tetragonal CaMnO<sub>2</sub> (calcium manganese oxide) (space group P4/mmm), superlattice period 1 + 1; PBEsol+DMFT (remark: not the ground state); max. long-lived d moment (PM state) 4.868 Bohr magnetons; largest instantaneous d-shell moment m<sub>inst</sub> 4.881 Bohr magnetons
Mn2FeIr2CoAlGa (space group Pmm2), 1 + 1 superlattice; PBEsol+DMFT; max. long-lived d moment (PM state) 3.497 Bohr magnetons; largest instantaneous d-shell moment m<sub>inst</sub> 3.678 Bohr magnetons
tetragonal Ta-Nb-W-Al compound TaNbWAl (space group P4mm), superlattice period 1 + 1; PBEsol+DMFT; max. long-lived d moment (PM state) 0.104 Bohr magnetons; largest instantaneous d-shell moment m<sub>inst</sub> 1.729 Bohr magnetons; quasiparticle mass enhancement 1.044
PdAu (space group Pm-3m), 1 + 1 superlattice; PBEsol+DMFT; max. long-lived d moment (PM state) 0.043 Bohr magnetons; largest instantaneous d-shell moment m<sub>inst</sub> 0.648 Bohr magnetons; quasiparticle mass enhancement 1.057
trigonal HfVSe<sub>2</sub>S<sub>2</sub> (space group P3m1), superlattice period 4 + 4; PBEsol+DMFT; max. long-lived d moment (PM state) 1.086 Bohr magnetons; largest instantaneous d-shell moment m<sub>inst</sub> 1.986 Bohr magnetons; quasiparticle mass enhancement 1.945
hexagonal Co-Cu-Pd compound Co<sub>10</sub>CuPd (space group P-6m2), superlattice period 1 + 1; PBEsol+DMFT; max. long-lived d moment (PM state) 0.941 Bohr magnetons; largest instantaneous d-shell moment m<sub>inst</sub> 1.663 Bohr magnetons; quasiparticle mass enhancement 2.153
hexagonal RuC (ruthenium carbide) (space group P-6m2); PBEsol+DMFT; max. long-lived d moment (PM state) 0.122 Bohr magnetons; largest instantaneous d-shell moment m<sub>inst</sub> 1.622 Bohr magnetons; quasiparticle mass enhancement 1.179
Zr6FeSe2 (space group P-62m); PBEsol+DMFT; max. long-lived d moment (PM state) 0.286 Bohr magnetons; largest instantaneous d-shell moment m<sub>inst</sub> 1.781 Bohr magnetons; quasiparticle mass enhancement 1.083
orthorhombic Mo<sub>2</sub>AsP (space group Pmm2), superlattice period 1 + 1; PBEsol+DMFT; max. long-lived d moment (PM state) 0.114 Bohr magnetons; largest instantaneous d-shell moment m<sub>inst</sub> 1.735 Bohr magnetons; quasiparticle mass enhancement 1.102
FeIr4ZnGa2 (space group P4/mmm); PBEsol+DMFT; max. long-lived d moment (PM state) 2.906 Bohr magnetons; largest instantaneous d-shell moment m<sub>inst</sub> 3.052 Bohr magnetons
orthorhombic W-Ir-Co compound WIrCo<sub>2</sub> (space group Amm2); PBEsol+DMFT; max. long-lived d moment (PM state) 0.343 Bohr magnetons; largest instantaneous d-shell moment m<sub>inst</sub> 1.500 Bohr magnetons; quasiparticle mass enhancement 1.498
tetragonal Ti<sub>2</sub>Si (titanium silicide) (space group P4/nmm); PBEsol+DMFT; max. long-lived d moment (PM state) 0.237 Bohr magnetons; largest instantaneous d-shell moment m<sub>inst</sub> 1.662 Bohr magnetons; quasiparticle mass enhancement 1.251
1T-NbS<sub>2</sub>; PBEsol+DMFT; max. long-lived d moment (PM state) 0.157 Bohr magnetons; largest instantaneous d-shell moment m<sub>inst</sub> 1.675 Bohr magnetons; quasiparticle mass enhancement 1.113
tetragonal Cr<sub>2</sub>C (chromium carbide) (space group I4/mcm); PBEsol+DMFT; max. long-lived d moment (PM state) 0.207 Bohr magnetons; largest instantaneous d-shell moment m<sub>inst</sub> 1.887 Bohr magnetons; quasiparticle mass enhancement 1.249
tetragonal V-Fe-Pt compound VFePt<sub>2</sub> (space group P4/mmm); PBEsol+DMFT; max. long-lived d moment (PM state) 1.374 Bohr magnetons; largest instantaneous d-shell moment m<sub>inst</sub> 2.219 Bohr magnetons; quasiparticle mass enhancement 2.287
FeCoC (space group P2/m), 1 + 1 superlattice; PBEsol+DMFT; max. long-lived d moment (PM state) 0.778 Bohr magnetons; largest instantaneous d-shell moment m<sub>inst</sub> 1.890 Bohr magnetons; quasiparticle mass enhancement 1.906
hexagonal MnB<sub>2</sub> (manganese boride) (space group P6/mmm); PBEsol+DMFT (remark: not the ground state); max. long-lived d moment (PM state) 1.513 Bohr magnetons; largest instantaneous d-shell moment m<sub>inst</sub> 2.298 Bohr magnetons
orthorhombic Mn-Fe-Co-Ni compound Mn<sub>4</sub>FeCoNi<sub>2</sub> (space group Pmmm), superlattice period 1 + 1; PBEsol+DMFT; max. long-lived d moment (PM state) 1.379 Bohr magnetons; largest instantaneous d-shell moment m<sub>inst</sub> 2.421 Bohr magnetons; quasiparticle mass enhancement 2.539
tetragonal Co<sub>2</sub>Al<sub>2</sub>SiGe (space group P4mm), superlattice period 1 + 1; PBEsol+DMFT; max. long-lived d moment (PM state) 0.222 Bohr magnetons; largest instantaneous d-shell moment m<sub>inst</sub> 1.339 Bohr magnetons; quasiparticle mass enhancement 1.376
C15 TiCo2 (space group Fd-3m); PBEsol+DMFT; max. long-lived d moment (PM state) 0.239 Bohr magnetons; largest instantaneous d-shell moment m<sub>inst</sub> 1.633 Bohr magnetons; quasiparticle mass enhancement 1.401
orthorhombic La-Mn-Rh compound La<sub>2</sub>MnRh<sub>2</sub> (space group Immm); PBEsol+DMFT; max. long-lived d moment (PM state) 3.851 Bohr magnetons; largest instantaneous d-shell moment m<sub>inst</sub> 3.956 Bohr magnetons
hexagonal SrNiS<sub>3</sub> (strontium nickel sulfide) (space group P6<sub>3</sub>/mmc); PBEsol+DMFT; max. long-lived d moment (PM state) 0.000 Bohr magnetons; largest instantaneous d-shell moment m<sub>inst</sub> 1.099 Bohr magnetons
orthorhombic Co-Pt-Ni-Al compound CoPt<sub>2</sub>NiAl<sub>4</sub> (space group Pmmm); PBEsol+DMFT; max. long-lived d moment (PM state) 0.403 Bohr magnetons; largest instantaneous d-shell moment m<sub>inst</sub> 1.353 Bohr magnetons; quasiparticle mass enhancement 1.397
cubic Fe<sub>3</sub>Si (iron silicide) (space group Pm-3n); PBEsol+DMFT; max. long-lived d moment (PM state) 1.175 Bohr magnetons; largest instantaneous d-shell moment m<sub>inst</sub> 2.046 Bohr magnetons; quasiparticle mass enhancement 2.745
tetragonal Fe-Pt-Ni compound Fe<sub>2</sub>Pt<sub>3</sub>Ni (space group P4/mmm); PBEsol+DMFT; max. long-lived d moment (PM state) 2.671 Bohr magnetons; largest instantaneous d-shell moment m<sub>inst</sub> 2.875 Bohr magnetons
orthorhombic TaTiSi<sub>2</sub> (tantalum titanium silicide) (space group Pmc2<sub>1</sub>), superlattice period 2 + 2; PBEsol+DMFT; max. long-lived d moment (PM state) 0.097 Bohr magnetons; largest instantaneous d-shell moment m<sub>inst</sub> 1.629 Bohr magnetons; quasiparticle mass enhancement 1.079
tetragonal Ca<sub>2</sub>Mn<sub>2</sub>SbAsH<sub>2</sub> (space group P4mm), superlattice period 1 + 1; PBEsol+DMFT (remark: not the ground state); max. long-lived d moment (PM state) 2.633 Bohr magnetons; largest instantaneous d-shell moment m<sub>inst</sub> 3.047 Bohr magnetons
trigonal Mn<sub>2</sub>Al<sub>4</sub>GaGe (manganese aluminum gallium germanide) (space group P-3m1), superlattice period 2 + 2; PBEsol+DMFT; max. long-lived d moment (PM state) 0.992 Bohr magnetons; largest instantaneous d-shell moment m<sub>inst</sub> 2.102 Bohr magnetons; quasiparticle mass enhancement 1.723
NiPtZn6 (space group P4/mmm), 1 + 1 superlattice; PBEsol+DMFT; max. long-lived d moment (PM state) 0.033 Bohr magnetons; largest instantaneous d-shell moment m<sub>inst</sub> 0.877 Bohr magnetons; quasiparticle mass enhancement 1.061
orthorhombic ZrHfCrSe (zirconium hafnium chromium selenide) (space group Pmma), superlattice period 2 + 2; PBEsol+DMFT (remark: doubtful: the result may owe much to the strain of another method's geometry); max. long-lived d moment (PM state) 3.765 Bohr magnetons; largest instantaneous d-shell moment m<sub>inst</sub> 3.971 Bohr magnetons
tetragonal Ir-Rh-Ga compound IrRh<sub>2</sub>Ga<sub>3</sub> (space group P4/mmm); PBEsol+DMFT; max. long-lived d moment (PM state) 0.040 Bohr magnetons; largest instantaneous d-shell moment m<sub>inst</sub> 1.166 Bohr magnetons; quasiparticle mass enhancement 1.072
tetragonal Ta-Ti-W compound TaTiW<sub>2</sub> (space group P4/mmm), superlattice period 1 + 1; PBEsol+DMFT; max. long-lived d moment (PM state) 0.140 Bohr magnetons; largest instantaneous d-shell moment m<sub>inst</sub> 1.589 Bohr magnetons; quasiparticle mass enhancement 1.048